First-principles data

SCAN run on YAgCuIn [F-43m] finished: energy of formation = -0.4 eV per atom